| crystal | symmetry | theory | result |
|---|---|---|---|
| LaTaIr | P4/nmm | DFT-r2SCAN | density of electronic states at ε_F 0.71 per eV per atom |
| monoclinic CaHfGeO5 | C2/c, monoclinic | DFT-r2SCAN | electric field gradient V_zz at Ca 5.94 ×10²¹ V/m²; EFG asymmetry (Ca) 0.66; absolute value of eQV_zz/h at the calcium nucleus 5.86 MHz; highest NQR transition frequency for Ca 1.20 MHz; electric field gradient V_zz at Hf -32.1 ×10²¹ V/m²; EFG asymmetry (Hf) 0.39 |